First-principles data

amorphous In-Ga-O with In:Ga = 1:1, In atom (bonded to 6 O; 3.90 Å from the defect) at an O vacancy with one H 2.4 Å away (charge -1; as H on metal; the missing O was bonded to 1 In and 2 Ga; the metals nearest to the vacant site are Ga at 1.3 Å, In at 1.9 Å, Ga at 2.2 Å, Ga at 3.6 Å and In at 3.6 Å) / LAK on r2SCAN geometries (remark: such values missed their lab check, which had only other elements; a learned potential made the glass; metals trap two of the electrons, and in HSE06 such forms are almost never as stable as charge +1; the sign means little, as η is near 1) / ¹¹⁵In quadrupolar coupling constant C_Q 169 MHz
amorphous oxide with a metal composition of In:Ga:Zn = 3:1:1, In atom (bonded to 6 O; to 5 O without the defect; 3.73 Å from the defect) at an O vacancy (charge 0; the missing O was bonded to 2 In and 2 Zn; nearest metals Zn at 1.5 Å, In at 1.9 Å, In at 2.3 Å, Zn at 2.3 Å and Zn at 3.5 Å) / LAK on r2SCAN geometries (remark: such values missed their lab check, which had only other elements; a learned potential made the glass; it may ionize in a larger cell) / ¹¹⁵In quadrupolar coupling constant C_Q 292 MHz
amorphous oxide with a metal composition of In:Ga:Zn = 5:1:3, In atom (bonded to 5 O at 2.07 to 2.20 Å), defect-free quenched configuration #5 / LAK on r2SCAN geometries (remark: such values missed their lab check, which had only other elements; a learned potential made the glass) / ¹¹⁵In quadrupolar coupling constant C_Q -171 MHz
amorphous oxide with a metal composition of In:Ga:Zn = 3:2:1, In atom (bonded to 6 O at 2.09 to 2.36 Å) (the higher in coupling of 2 such), defect-free quenched configuration #5 / r2SCAN with semicore states (remark: such values missed their lab check, which had only other elements; a learned potential made the glass) / ¹¹⁵In quadrupolar coupling constant C_Q -221 MHz
amorphous oxide with a metal composition of In:Ga:Zn = 4:1:1, In atom (bonded to 6 O at 2.12 to 2.29 Å), defect-free quenched configuration #7 / LAK on r2SCAN geometries (remark: such values missed their lab check, which had only other elements; a learned potential made the glass) / ¹¹⁵In quadrupolar coupling constant C_Q -181 MHz
amorphous In-Ga-O with In:Ga = 1:2, In atom (bonded to 6 O; 2.55 Å from the defect) at interstitial H (charge +1; as a hydroxyl; nearest metals Ga at 2.4 Å, Ga at 2.5 Å, In at 2.5 Å, Ga at 2.6 Å and In at 2.8 Å) / LAK on r2SCAN geometries (remark: such values missed their lab check, which had only other elements; a learned potential made the glass) / ¹¹⁵In quadrupolar coupling constant C_Q -218 MHz
amorphous oxide with a metal composition of In:Ga:Zn = 3:1:2, In atom (bonded to 6 O; to 7 O without the defect; 3.69 Å from the defect) at interstitial H (charge -1; as a hydroxyl; nearest metals Zn at 2.6 Å, In at 2.8 Å, Ga at 2.8 Å, In at 2.8 Å and Zn at 2.9 Å) / LAK on r2SCAN geometries (remark: such values missed their lab check, which had only other elements; a learned potential made the glass; it may ionize in a larger cell; metals trap two of the electrons, and in HSE06 such forms are almost never as stable as charge +1) / ¹¹⁵In quadrupolar coupling constant C_Q -137 MHz
a-In2O3, In atom (bonded to 6 O at 2.13 to 2.23 Å) (the lower in coupling of 2 such), defect-free quenched configuration #6 / r2SCAN with semicore states (remark: such values missed their lab check, which had only other elements; a learned potential made the glass) / ¹¹⁵In quadrupolar coupling constant C_Q 162 MHz
amorphous In-Ga-O with In:Ga = 2:1, In atom (with a share of the trapped electrons; neighbours O at 2.12, 2.21, 2.26, 2.31 and 2.48 Å; nearest metal Ga at 2.77 Å; 2.0 Å from the defect) at an O vacancy (charge 0; the missing O was bonded to 2 In and 1 Ga; nearest metals Ga at 1.6 Å, In at 2.0 Å, In at 2.6 Å, In at 3.1 Å and In at 3.4 Å) / r²SCAN (remark: such values missed their lab check, which had only other elements; a learned potential made the glass; the sign means little, as η is near 1) / ¹¹⁵In quadrupolar coupling constant C_Q 54 MHz / quadrupolar asymmetry 0.97
amorphous In-Zn oxide (In:Zn = 1:2), In atom (bonded to 4 O and 1 H; to 5 O without the defect; 1.83 Å from the defect) at interstitial H (charge -1; as H on metal; nearest metals Zn at 1.6 Å, In at 1.8 Å, Zn at 2.3 Å, Zn at 3.3 Å and In at 3.4 Å) / r²SCAN (remark: such values missed their lab check, which had only other elements; a learned potential made the glass; usually not the lowest form at this charge) / ¹¹⁵In quadrupolar coupling constant C_Q -194 MHz / quadrupolar asymmetry 0.85
amorphous In-Zn oxide (In:Zn = 1:1), In atom (bonded to 5 O; 2.59 Å from the defect) at interstitial H (charge -1; as a hydroxyl; nearest metals Zn at 2.5 Å, In at 2.6 Å, In at 2.8 Å, Zn at 2.8 Å and In at 3.5 Å) / HSE06 on r2SCAN geometries (remark: such values missed their lab check, which had only other elements; a learned potential made the glass; it may ionize in a larger cell; metals trap two of the electrons, and in HSE06 such forms are almost never as stable as charge +1; includes a lasting rearrangement of the glass; the sign means little, as η is near 1) / ¹¹⁵In quadrupolar coupling constant C_Q 214 MHz
amorphous In-Zn oxide (In:Zn = 5:1), In atom (bonded to 5 O at 2.04 to 2.18 Å), defect-free, quenched sample 6 / LAK on r2SCAN geometries (remark: such values missed their lab check, which had only other elements; a learned potential made the glass) / ¹¹⁵In quadrupolar coupling constant C_Q -224 MHz